First-principles data

MgInAlO4 (R3m, No. 160), -1% uniaxial strain along [0001] by DFT (r2SCAN) => unit-cell parameter a 3.290 Å, unit-cell parameter c 24.85 Å, theoretical density 4.920 g/cm^3, mean nearest-neighbor separation 1.932 Å, shortest O nearest-neighbour distance 1.838 Å, distance from oxygen to the furthest atom in its first coordination sphere 2.174 Å
LiBiOSe (P4/nmm, No. 129) by MACE-MPA-0+D3(BJ) (machine-learned potential) => VRH shear modulus G 35.52 GPa, polycrystalline Young's modulus (Hill) 91.48 GPa, C11 137.2 GPa, C12 53.37 GPa, C13 43.60 GPa, C33 100.5 GPa
K3Cu3P2 (R-3m), at 2 GPa by hybrid DFT (HSE06) => calculated energy band gap 2.1 eV
CaCdZn2S4 (Amm2, No. 38), -0.75% uniaxial strain along [100] by hybrid DFT (HSE06) => calculated minimum direct energy gap 2.771 eV